DD-r2SCAN run on bixbyite In2O3 (Ia-3), Mo on In's site next to interstitial H, on the In site with 6 O neighbours at a mean 2.19 Å, net spin 1 μB at charge +3 and 2 μB at charge +2 (remark: a lower electronic state was found; the pair isn't bound at some charges; such values missed their lab check) finished: photon energy of vertical emission on electron capture at charge +3, if radiative = 0.07 eV, optical ionization energy (vertical) for electron detrapping from charge +2 = 2.31 eV
r2SCAN meta-GGA run on 4H-SiC (P6_3mc, #186), Si vacancy adjacent to C on the Si site, both defect sites at hexagonal (h) Si positions, net magnetization 1 μB in charge state +1 and 0 μB in charge state 0 (remark: the same atoms are lower as another defect; may be a broken-symmetry spin state; the spin is unsure; such energies were too low in their lab check) finished: photon energy of vertical emission on electron capture at charge +1, if radiative = 2.10 eV, vertical optical ionization energy, hole to the valence band, initial charge state +1 = 0.51 eV
HISS run on ZnSe, Sn incorporated on the Zn sublattice, net spin moment: 0 μB for charge +2, 1 μB for charge +1 (remark: such values missed their lab check) finished: photon energy of vertical emission on electron capture at charge +2, if radiative = 0.73 eV, optical ionization energy (vertical) for electron detrapping from charge +1 = 1.91 eV, vertical photoluminescence energy for hole capture at charge +1 = 0.95 eV, vertical optical ionization energy, hole to the valence band, initial charge state +2 = 2.13 eV
HISS run on Si, Ga substitutional adjacent to a Ga substitutional, net spin moment: 0 μB for charge 0, 1 μB for charge -1 (remark: such values missed their lab check) finished: photon energy of vertical emission on electron capture at charge 0, if radiative = 0.30 eV, optical ionization energy (vertical) for electron detrapping from charge -1 = 1.03 eV, vertical photoluminescence energy for hole capture at charge -1 = 0.39 eV, vertical optical ionization energy, hole to the valence band, initial charge state 0 = 1.12 eV
r2SCAN meta-GGA run on rutile TiO2, Pd incorporated on the Ti sublattice, net spin moment: 1 μB for charge -1, 2 μB for charge -2 (remark: a lower electronic state was found; depends on the cell's size; the host also self-traps holes; such energies were too low in their lab check) finished: vertical photoluminescence energy for hole capture at charge -2 = 0.56 eV
HISS run on GaN, Ca incorporated on the Ga sublattice adjacent to B incorporated on the Ga sublattice, net spin moment: 2 μB for charge +1, 1 μB for charge 0 (remark: the same atoms are lower as another defect; such values missed their lab check) finished: photon energy of vertical emission on electron capture at charge +1, if radiative = 2.90 eV, vertical optical ionization energy, hole to the valence band, initial charge state +1 = 1.15 eV
r2SCAN meta-GGA run on monoclinic ZrO2, Zr self-interstitial, net spin moment: 0 μB for charge +2, 1 μB for charge +1 (remark: a lower electronic state was found; such energies were too low in their lab check) finished: photon energy of vertical emission on electron capture at charge +2, if radiative = 0.26 eV, optical ionization energy (vertical) for electron detrapping from charge +1 = 1.64 eV
HISS run on rhombohedral LaAlO3, N incorporated on the O sublattice, net spin moment: 1 μB for charge 0, 0 μB for charge -1 (remark: such values missed their lab check) finished: photon energy of vertical emission on electron capture at charge 0, if radiative = 2.39 eV, optical ionization energy (vertical) for electron detrapping from charge -1 = 4.67 eV, vertical photoluminescence energy for hole capture at charge -1 = 1.49 eV, vertical optical ionization energy, hole to the valence band, initial charge state 0 = 3.77 eV